First-principles data

OH-terminated amorphous Al2O3 (7.2 OH nm⁻²), Mo(CO)6 adsorbed on a full inhibitor layer of (dimethylamino)dimethyl(octyl)silane (bound by SiMe2(nOct)(NMe2) + H* → SiC10H23* + C2H7N; 2.7 per nm²), less one molecule per cell,, surface cell area 1.11 nm² by transition-state theory on ωB97M-V//r2SCAN+rVV10 (remark: not checked against measurements; one patch of a glass that a learned potential made; the slab has a lower form; with estimated vibrations) → Arrhenius activation energy of molecular desorption (250 °C) 0.49 eV, log10 of the rate constant of molecular desorption in s⁻¹ (150 °C) 10.5, log10 of the rate constant of molecular desorption in s⁻¹ (250 °C) 11.7, log10 of the rate constant of molecular desorption in s⁻¹ (350 °C) 12.4
amorphous Si3N4 with 4.3 F and 4.3 NH per nm², (dimethylamino)trimethylsilane adsorbed, 1.16 nm² cell by transition-state theory on r2SCAN+rVV10 (remark: not checked against measurements; one patch of a glass that a learned potential made; the slab has a lower form) → Arrhenius activation energy of molecular desorption (250 °C) 0.65 eV, log10 of the prefactor of molecular desorption in s⁻¹ (250 °C) 18.0, log10 of the rate constant of molecular desorption in s⁻¹ (150 °C) 10.3, log10 of the rate constant of molecular desorption in s⁻¹ (250 °C) 11.8, log10 of the rate constant of molecular desorption in s⁻¹ (350 °C) 12.8